Fe<sub>3</sub>InSn<sub>2</sub> (P6/mmm) (at a pressure of 16 GPa) was studied in mTASK, where its net magnetic moment μ equals 0.00 μB/atom.